Computed values

AsCl2F [P-1] was studied in r2SCAN+rVV10, where its ρ equals 2.77 g/cm^3 and its cohesion energy equals 2.98 eV per atom. Within DFT-PBE, CsMgP [P4/nmm] is found to have a ρ of 3.42 g/cm^3 and a cohesion energy of 2.54 eV per atom. tulameenite (FePt2Cu) was studied in DFT-r2SCAN, where its magnetic moment equals 0.00 Bohr magnetons per atom. Np2Ir3In [P63/mmc] was studied in DFT-r2SCAN, where its ρ equals 16.77 g/cm^3, its decomposition energy ΔEd (compound minus competing phases) equals 20 meV atom⁻¹, its cohesion energy equals 6.05 eV per atom and its total density of states (TDOS) at EF equals 0.63 per eV per atom.